{"formula": "TmO(OH)", "sg": "P21/m", "xc": "HSE06", "remark": "4f levels left out", "theoretical band gap [eV]": 5.70}
{"formula": "LiRuGa2", "sg": "Fm-3m", "xc": "PBE", "theoretical band gap [eV]": 0.00}
{"formula": "CsI2Br (cesium diiodobromide)", "sg": "Pmn21", "xc": "HSE06", "theoretical band gap [eV]": 3.02}
{"formula": "BaGa2O4 (barium gallate)", "sg": "Cccm", "xc": "r2SCAN", "theoretical band gap [eV]": 3.48}
{"formula": "RaCuO2I", "sg": "Cmcm", "xc": "HSE06", "theoretical band gap [eV]": 1.60}
{"formula": "quartz-type germanium(IV) oxide", "measured": "band gap 6.6 eV (hexagonal, quartz type)", "xc": "HSE06", "theoretical band gap [eV]": 5.48}
{"formula": "Tl2O3 (dithallium trioxide)", "sg": "C2/m", "measured": "Tl2O3 (Ia-3): optical gap 1.6 eV", "xc": "HSE06 with spin-orbit coupling", "theoretical band gap [eV]": 0.34}
{"formula": "Ag3Co(CN)6 (silver cobalticyanide)", "sg": "P-31m", "xc": "HSE06", "theoretical band gap [eV]": 4.86}
{"formula": "TlAgHg2Te4", "sg": "I-42m", "xc": "r2SCAN", "theoretical band gap [eV]": 0.00}
{"formula": "CuPt-ordered GaAlAs2", "xc": "DD-RSH-CAM with spin-orbit coupling", "theoretical band gap [eV]": 1.81}
{"formula": "SiC", "sg": "Cmc21", "measured": "SiC (4H, P63mc): band gap 3.27 eV (298 K)", "xc": "PBE", "theoretical band gap [eV]": 2.39}
{"formula": "NaBaI3", "sg": "Cmcm", "xc": "HSE06", "theoretical band gap [eV]": 4.28}
{"formula": "NaSr2TcH6", "sg": "Fm-3m", "xc": "HSE06", "theoretical band gap [eV]": 2.76}
{"formula": "Si3N4", "sg": "Cmc21", "measured": "Si3N4 (c (cubic), Fd-3m): band gap 4.8 eV", "xc": "HSE06", "theoretical band gap [eV]": 2.38}
{"formula": "SrNbB4", "sg": "P6/mmm", "case": "no spin", "xc": "r2SCAN", "theoretical band gap [eV]": 0.00}
{"formula": "LiNi2RhO4", "sg": "Cmmm", "xc": "r2SCAN+U", "theoretical band gap [eV]": 1.90}